{"compound": "orthorhombic BaOSZn", "space_group": "Cmcm", "method": "Boltzmann equation in the hybrid HSE06", "coherence fraction κ_C/κ_L at 300 K (HSE06, BTE) [%]": 8.76, "highest-to-lowest directional ratio of lattice thermal conductivity κ_l at 300 K obtained by solving the BTE with HSE06": 1.74, "κ_L along the lowest-κ_L direction (HSE06, 300 K) [W/m·K]": 1.81, "average phonon linewidth-to-frequency ratio at 300 K from the Boltzmann transport equation with HSE06 [%]": 4.12, "HSE06-BTE ⟨κ_l⟩ at 300 K [W/m·K]": 2.43}
{"compound": "Ga2Te3", "space_group": "Cc", "method": "Boltzmann equation in the hybrid HSE06", "coherence fraction κ_C/κ_L at 300 K (HSE06, BTE) [%]": 1.97, "highest-to-lowest directional ratio of lattice thermal conductivity κ_l at 300 K obtained by solving the BTE with HSE06": 1.45, "phonon thermal conductivity κ_ph in the direction where it is lowest, from the Boltzmann equation with HSE06 at 300 K [W/m·K]": 2.45, "mean fractional phonon linewidth ⟨Γ/ω⟩ at T = 300 K from HSE06 [%]": 1.2, "Tr(κ_ph)/3 at 300 K at the HSE06 level [W/m·K]": 2.97, "measured": "Ga2Te3 (α, F-43m): thermal conductivity = 0.47 W/(m K) (300 K)"}
{"compound": "Ag2GaBSe4", "space_group": "I-4", "method": "Boltzmann equation in the hybrid HSE06", "coherence fraction κ_C/κ_L at 300 K (HSE06, BTE) [%]": 15.42, "highest-to-lowest directional ratio of lattice thermal conductivity κ_l at 300 K obtained by solving the BTE with HSE06": 1.27, "phonon thermal conductivity κ_ph in the direction where it is lowest, from the Boltzmann equation with HSE06 at 300 K [W/m·K]": 0.74, "average phonon linewidth-to-frequency ratio at 300 K from the Boltzmann transport equation with HSE06 [%]": 4.13, "Tr(κ_ph)/3 at 300 K at the HSE06 level [W/m·K]": 0.87}
{"compound": "orthorhombic GaMg2N4Sb", "space_group": "Pmn21", "method": "Boltzmann equation in the hybrid HSE06", "coherence fraction κ_C/κ_L at 300 K (HSE06, BTE) [%]": 0.32, "highest-to-lowest directional ratio of lattice thermal conductivity κ_l at 300 K obtained by solving the BTE with HSE06": 1.55, "κ_L along the lowest-κ_L direction (HSE06, 300 K) [W/m·K]": 49.92, "average phonon linewidth-to-frequency ratio at 300 K from the Boltzmann transport equation with HSE06 [%]": 0.43, "HSE06-BTE ⟨κ_l⟩ at 300 K [W/m·K]": 63.73}
{"compound": "orthorhombic O8PW2", "space_group": "P212121", "method": "Boltzmann equation in the hybrid HSE06", "coherence fraction κ_C/κ_L at 300 K (HSE06, BTE) [%]": 18.70, "average phonon linewidth-to-frequency ratio at 300 K from the Boltzmann transport equation with HSE06 [%]": 1.87}
{"compound": "K2Zn3O4", "space_group": "C2/c", "method": "Boltzmann equation in the hybrid HSE06", "coherence fraction κ_C/κ_L at 300 K (HSE06, BTE) [%]": 15.15, "highest-to-lowest directional ratio of lattice thermal conductivity κ_l at 300 K obtained by solving the BTE with HSE06": 1.68, "phonon thermal conductivity κ_ph in the direction where it is lowest, from the Boltzmann equation with HSE06 at 300 K [W/m·K]": 1.99, "average phonon linewidth-to-frequency ratio at 300 K from the Boltzmann transport equation with HSE06 [%]": 2.89, "HSE06-BTE ⟨κ_l⟩ at 300 K [W/m·K]": 2.49, "isotropically averaged κ_ph for 20 nm grains at 300 K at the HSE06 level [W/m·K]": 1.54}
{"compound": "orthorhombic La2O4Zn", "space_group": "Pnma", "method": "Boltzmann equation in the hybrid HSE06", "coherence fraction κ_C/κ_L at 300 K (HSE06, BTE) [%]": 11.52, "highest-to-lowest directional ratio of lattice thermal conductivity κ_l at 300 K obtained by solving the BTE with HSE06": 1.66, "phonon thermal conductivity κ_ph in the direction where it is lowest, from the Boltzmann equation with HSE06 at 300 K [W/m·K]": 2.61, "average phonon linewidth-to-frequency ratio at 300 K from the Boltzmann transport equation with HSE06 [%]": 3.77, "HSE06-BTE ⟨κ_l⟩ at 300 K [W/m·K]": 3.51, "isotropically averaged κ_ph for 20 nm grains at 300 K at the HSE06 level [W/m·K]": 1.54}
{"compound": "tetragonal CuGaHg2S4", "space_group": "I-4", "method": "Boltzmann equation in the hybrid HSE06", "coherence fraction κ_C/κ_L at 300 K (HSE06, BTE) [%]": 7.14, "highest-to-lowest directional ratio of lattice thermal conductivity κ_l at 300 K obtained by solving the BTE with HSE06": 1.13, "phonon thermal conductivity κ_ph in the direction where it is lowest, from the Boltzmann equation with HSE06 at 300 K [W/m·K]": 1.32, "average phonon linewidth-to-frequency ratio at 300 K from the Boltzmann transport equation with HSE06 [%]": 3.59, "Tr(κ_ph)/3 at 300 K at the HSE06 level [W/m·K]": 1.43}
{"compound": "tokyoite (Ba2HMnO9V2)", "method": "Boltzmann equation in the hybrid HSE06", "coherence fraction κ_C/κ_L at 300 K (HSE06, BTE) [%]": 28.30, "average phonon linewidth-to-frequency ratio at 300 K from the Boltzmann transport equation with HSE06 [%]": 3.55}
{"compound": "MgBeTe2", "space_group": "I-42d", "method": "Boltzmann equation in the hybrid HSE06", "coherence fraction κ_C/κ_L at 300 K (HSE06, BTE) [%]": 1.00, "highest-to-lowest directional ratio of lattice thermal conductivity κ_l at 300 K obtained by solving the BTE with HSE06": 1.15, "phonon thermal conductivity κ_ph in the direction where it is lowest, from the Boltzmann equation with HSE06 at 300 K [W/m·K]": 14.77, "average phonon linewidth-to-frequency ratio at 300 K from the Boltzmann transport equation with HSE06 [%]": 0.50, "Tr(κ_ph)/3 at 300 K at the HSE06 level [W/m·K]": 16.2}
{"compound": "orthorhombic InNOZn", "space_group": "Pca21", "method": "Boltzmann equation in the hybrid HSE06", "coherence fraction κ_C/κ_L at 300 K (HSE06, BTE) [%]": 1.00, "highest-to-lowest directional ratio of lattice thermal conductivity κ_l at 300 K obtained by solving the BTE with HSE06": 1.20, "phonon thermal conductivity κ_ph in the direction where it is lowest, from the Boltzmann equation with HSE06 at 300 K [W/m·K]": 24.86, "average phonon linewidth-to-frequency ratio at 300 K from the Boltzmann transport equation with HSE06 [%]": 0.89, "Tr(κ_ph)/3 at 300 K at the HSE06 level [W/m·K]": 27.2}
{"compound": "monoclinic As2Ba", "space_group": "Pc", "method": "Boltzmann equation in the hybrid HSE06", "coherence fraction κ_C/κ_L at 300 K (HSE06, BTE) [%]": 49.00, "highest-to-lowest directional ratio of lattice thermal conductivity κ_l at 300 K obtained by solving the BTE with HSE06": 1.39, "phonon thermal conductivity κ_ph in the direction where it is lowest, from the Boltzmann equation with HSE06 at 300 K [W/m·K]": 0.31, "average phonon linewidth-to-frequency ratio at 300 K from the Boltzmann transport equation with HSE06 [%]": 6.00, "Tr(κ_ph)/3 at 300 K at the HSE06 level [W/m·K]": 0.40}
{"compound": "monoclinic In2O7Si2", "space_group": "C2/m", "method": "Boltzmann equation in the hybrid HSE06", "coherence fraction κ_C/κ_L at 300 K (HSE06, BTE) [%]": 2.91, "highest-to-lowest directional ratio of lattice thermal conductivity κ_l at 300 K obtained by solving the BTE with HSE06": 1.34, "phonon thermal conductivity κ_ph in the direction where it is lowest, from the Boltzmann equation with HSE06 at 300 K [W/m·K]": 7.97, "average phonon linewidth-to-frequency ratio at 300 K from the Boltzmann transport equation with HSE06 [%]": 1.64, "HSE06-BTE ⟨κ_l⟩ at 300 K [W/m·K]": 9.06, "isotropically averaged κ_ph for 20 nm grains at 300 K at the HSE06 level [W/m·K]": 3.38}
{"compound": "Magnéli phase O7V4", "method": "Boltzmann equation in the hybrid HSE06", "coherence fraction κ_C/κ_L at 300 K (HSE06, BTE) [%]": 5.63, "mean fractional phonon linewidth ⟨Γ/ω⟩ at T = 300 K from HSE06 [%]": 1.3}
{"compound": "trirutile O6Sb2Zn", "method": "Boltzmann equation in the hybrid HSE06", "coherence fraction κ_C/κ_L at 300 K (HSE06, BTE) [%]": 1.78, "highest-to-lowest directional ratio of lattice thermal conductivity κ_l at 300 K obtained by solving the BTE with HSE06": 1.02, "κ_L along the lowest-κ_L direction (HSE06, 300 K) [W/m·K]": 19.68, "average phonon linewidth-to-frequency ratio at 300 K from the Boltzmann transport equation with HSE06 [%]": 1.03, "HSE06-BTE ⟨κ_l⟩ at 300 K [W/m·K]": 19.78}
{"compound": "PtGeTe", "space_group": "P213", "method": "Boltzmann equation in the hybrid HSE06", "coherence fraction κ_C/κ_L at 300 K (HSE06, BTE) [%]": 0.40, "highest-to-lowest directional ratio of lattice thermal conductivity κ_l at 300 K obtained by solving the BTE with HSE06": 1.00, "phonon thermal conductivity κ_ph in the direction where it is lowest, from the Boltzmann equation with HSE06 at 300 K [W/m·K]": 17.99, "average phonon linewidth-to-frequency ratio at 300 K from the Boltzmann transport equation with HSE06 [%]": 0.27, "Tr(κ_ph)/3 at 300 K at the HSE06 level [W/m·K]": 17.99}
{"compound": "monoclinic CrLa2O6", "space_group": "C2/c", "method": "Boltzmann equation in the hybrid HSE06", "coherence fraction κ_C/κ_L at 300 K (HSE06, BTE) [%]": 20.82, "highest-to-lowest directional ratio of lattice thermal conductivity κ_l at 300 K obtained by solving the BTE with HSE06": 2.04, "phonon thermal conductivity κ_ph in the direction where it is lowest, from the Boltzmann equation with HSE06 at 300 K [W/m·K]": 1.13, "average phonon linewidth-to-frequency ratio at 300 K from the Boltzmann transport equation with HSE06 [%]": 4.46, "Tr(κ_ph)/3 at 300 K at the HSE06 level [W/m·K]": 1.87}
{"compound": "wolframite-type MgO4W", "method": "Boltzmann equation in the hybrid HSE06", "coherence fraction κ_C/κ_L at 300 K (HSE06, BTE) [%]": 5.48, "highest-to-lowest directional ratio of lattice thermal conductivity κ_l at 300 K obtained by solving the BTE with HSE06": 2.01, "κ_L along the lowest-κ_L direction (HSE06, 300 K) [W/m·K]": 4.48, "average phonon linewidth-to-frequency ratio at 300 K from the Boltzmann transport equation with HSE06 [%]": 1.75, "HSE06-BTE ⟨κ_l⟩ at 300 K [W/m·K]": 6.49}
{"compound": "cubic La2O3", "method": "Boltzmann equation in the hybrid HSE06", "coherence fraction κ_C/κ_L at 300 K (HSE06, BTE) [%]": 12.16, "highest-to-lowest directional ratio of lattice thermal conductivity κ_l at 300 K obtained by solving the BTE with HSE06": 1.00, "κ_L along the lowest-κ_L direction (HSE06, 300 K) [W/m·K]": 6.37, "average phonon linewidth-to-frequency ratio at 300 K from the Boltzmann transport equation with HSE06 [%]": 2.44, "HSE06-BTE ⟨κ_l⟩ at 300 K [W/m·K]": 6.37}
{"compound": "anticotunnite Li2O", "method": "Boltzmann equation in the hybrid HSE06", "coherence fraction κ_C/κ_L at 300 K (HSE06, BTE) [%]": 31.00, "highest-to-lowest directional ratio of lattice thermal conductivity κ_l at 300 K obtained by solving the BTE with HSE06": 1.16, "phonon thermal conductivity κ_ph in the direction where it is lowest, from the Boltzmann equation with HSE06 at 300 K [W/m·K]": 3.53, "average phonon linewidth-to-frequency ratio at 300 K from the Boltzmann transport equation with HSE06 [%]": 7.50, "Tr(κ_ph)/3 at 300 K at the HSE06 level [W/m·K]": 3.84}
{"compound": "rhombohedral AlCr3Mg2S8", "space_group": "R-3m", "method": "Boltzmann equation in the hybrid HSE06", "coherence fraction κ_C/κ_L at 300 K (HSE06, BTE) [%]": 1.53, "average phonon linewidth-to-frequency ratio at 300 K from the Boltzmann transport equation with HSE06 [%]": 0.55}
{"compound": "La4O4Se2S", "space_group": "Amm2", "method": "Boltzmann equation in the hybrid HSE06", "coherence fraction κ_C/κ_L at 300 K (HSE06, BTE) [%]": 6.51, "highest-to-lowest directional ratio of lattice thermal conductivity κ_l at 300 K obtained by solving the BTE with HSE06": 2.57, "κ_L along the lowest-κ_L direction (HSE06, 300 K) [W/m·K]": 2.05, "average phonon linewidth-to-frequency ratio at 300 K from the Boltzmann transport equation with HSE06 [%]": 2.21, "HSE06-BTE ⟨κ_l⟩ at 300 K [W/m·K]": 3.74}
{"compound": "rhombohedral ordered Mg0.8Hg0.2S", "space_group": "R3m", "method": "Boltzmann equation in the hybrid HSE06", "coherence fraction κ_C/κ_L at 300 K (HSE06, BTE) [%]": 2.12, "highest-to-lowest directional ratio of lattice thermal conductivity κ_l at 300 K obtained by solving the BTE with HSE06": 6.90, "phonon thermal conductivity κ_ph in the direction where it is lowest, from the Boltzmann equation with HSE06 at 300 K [W/m·K]": 1.60, "average phonon linewidth-to-frequency ratio at 300 K from the Boltzmann transport equation with HSE06 [%]": 1.69, "HSE06-BTE ⟨κ_l⟩ at 300 K [W/m·K]": 7.88, "isotropically averaged κ_ph for 20 nm grains at 300 K at the HSE06 level [W/m·K]": 3.61}
{"compound": "monoclinic FO4PV", "space_group": "C2/c", "method": "Boltzmann equation in the hybrid HSE06", "coherence fraction κ_C/κ_L at 300 K (HSE06, BTE) [%]": 5.15, "average phonon linewidth-to-frequency ratio at 300 K from the Boltzmann transport equation with HSE06 [%]": 1.53}
{"compound": "CaTbRuH6", "space_group": "F-43m", "method": "Boltzmann equation in the hybrid HSE06", "coherence fraction κ_C/κ_L at 300 K (HSE06, BTE) [%]": 3.00, "average phonon linewidth-to-frequency ratio at 300 K from the Boltzmann transport equation with HSE06 [%]": 2.20}
{"compound": "Ni3(AsO4)2", "space_group": "Cmce", "method": "Boltzmann equation in the hybrid HSE06", "coherence fraction κ_C/κ_L at 300 K (HSE06, BTE) [%]": 3.48, "mean fractional phonon linewidth ⟨Γ/ω⟩ at T = 300 K from HSE06 [%]": 1.4}
{"compound": "Mg3TeO6", "space_group": "R-3", "method": "Boltzmann equation in the hybrid HSE06", "coherence fraction κ_C/κ_L at 300 K (HSE06, BTE) [%]": 8.22, "highest-to-lowest directional ratio of lattice thermal conductivity κ_l at 300 K obtained by solving the BTE with HSE06": 1.00, "phonon thermal conductivity κ_ph in the direction where it is lowest, from the Boltzmann equation with HSE06 at 300 K [W/m·K]": 7.53, "average phonon linewidth-to-frequency ratio at 300 K from the Boltzmann transport equation with HSE06 [%]": 1.79, "HSE06-BTE ⟨κ_l⟩ at 300 K [W/m·K]": 7.54, "isotropically averaged κ_ph for 20 nm grains at 300 K at the HSE06 level [W/m·K]": 3.33}
{"compound": "monoclinic Mg2Na3S6Sb", "space_group": "C2/m", "method": "Boltzmann equation in the hybrid HSE06", "coherence fraction κ_C/κ_L at 300 K (HSE06, BTE) [%]": 14.00, "highest-to-lowest directional ratio of lattice thermal conductivity κ_l at 300 K obtained by solving the BTE with HSE06": 1.68, "phonon thermal conductivity κ_ph in the direction where it is lowest, from the Boltzmann equation with HSE06 at 300 K [W/m·K]": 1.78, "average phonon linewidth-to-frequency ratio at 300 K from the Boltzmann transport equation with HSE06 [%]": 2.50, "Tr(κ_ph)/3 at 300 K at the HSE06 level [W/m·K]": 2.5}
{"compound": "tetragonal Mo2O6W", "space_group": "P42/mnm", "method": "Boltzmann equation in the hybrid HSE06", "coherence fraction κ_C/κ_L at 300 K (HSE06, BTE) [%]": 7.78, "average phonon linewidth-to-frequency ratio at 300 K from the Boltzmann transport equation with HSE06 [%]": 2.30}
{"compound": "tetragonal ordered Sn0.25Ge0.25Si0.5", "space_group": "I-42d", "method": "Boltzmann equation in the hybrid HSE06", "coherence fraction κ_C/κ_L at 300 K (HSE06, BTE) [%]": 0.35, "lattice thermal conductivity anisotropy κ_max/κ_min at 300 K (HSE06)": 1.12, "κ_L along the lowest-κ_L direction (HSE06, 300 K) [W/m·K]": 52.78, "mean fractional phonon linewidth ⟨Γ/ω⟩ at T = 300 K from HSE06 [%]": 0.2, "HSE06-BTE ⟨κ_l⟩ at 300 K [W/m·K]": 56.99}
{"compound": "rhombohedral Ca4CdSe5", "space_group": "R3m", "method": "Boltzmann equation in the hybrid HSE06", "coherence fraction κ_C/κ_L at 300 K (HSE06, BTE) [%]": 3.51, "highest-to-lowest directional ratio of lattice thermal conductivity κ_l at 300 K obtained by solving the BTE with HSE06": 1.90, "phonon thermal conductivity κ_ph in the direction where it is lowest, from the Boltzmann equation with HSE06 at 300 K [W/m·K]": 2.23, "average phonon linewidth-to-frequency ratio at 300 K from the Boltzmann transport equation with HSE06 [%]": 1.90, "HSE06-BTE ⟨κ_l⟩ at 300 K [W/m·K]": 3.57, "isotropically averaged κ_ph for 20 nm grains at 300 K at the HSE06 level [W/m·K]": 1.8}
{"compound": "HgAl4As4S", "space_group": "R3m", "method": "Boltzmann equation in the hybrid HSE06", "coherence fraction κ_C/κ_L at 300 K (HSE06, BTE) [%]": 1.00, "highest-to-lowest directional ratio of lattice thermal conductivity κ_l at 300 K obtained by solving the BTE with HSE06": 5.66, "phonon thermal conductivity κ_ph in the direction where it is lowest, from the Boltzmann equation with HSE06 at 300 K [W/m·K]": 2.25, "average phonon linewidth-to-frequency ratio at 300 K from the Boltzmann transport equation with HSE06 [%]": 1.40, "Tr(κ_ph)/3 at 300 K at the HSE06 level [W/m·K]": 9.25}